First-principles data

With r²SCAN+rVV10, we obtain for monoclinic Zr$_{2}$Pt$_{3}$Se$_{10}$ (C2/m) an average volume per atom of 23.4 A^3/atom.
Calculations on tetragonal Y$_{5}$Ir$_{2}$Sb (I4/mcm) with r²SCAN yield an electronic density of states near the Fermi level (within about 0.4 eV) of 0.804 states/eV per atom.
Calculations on AlB2-type TiB$_{2}$ with HSE yield an electronic density of states near the Fermi level (within about 0.4 eV) of 0.112 states/eV per atom.
With SG4, we obtain for Ca4Mg (I4/m) an electronic density of states near the Fermi level (within about 0.4 eV) of 1.152 states/eV per atom.
With GGA-PBEsol, we obtain for monoclinic Pd$_{5}$Al$_{6}$(110) (C2/m) (11.0 Å thick film) an electron work function of 4.36 eV.
Calculations on Sn substituting for In (site 3 of 4) in In3AsSb2 (P-4m2) (1 in 12) with SCAN+rVV10 (remark: doubtful: it includes the strain energy of another functional's geometry) yield a substitution energy E$_{sub}$ of 0.82 eV.
Calculations on monoclinic HfZr$_{3}$Se$_{6}$Te$_{2}$ (Cm) with r²SCAN+D3(BJ) yield a theoretical HOMO-LUMO energy gap ΔE$_{HL}$ of 0.124 eV.
Calculations on a gold atom occupying a palladium lattice site (AuPd) in orthorhombic Mg$_{2}$YPd (Cmcm) (1 out of 6) with HSE yield a substitution energy E$_{sub}$ of 0.30 eV.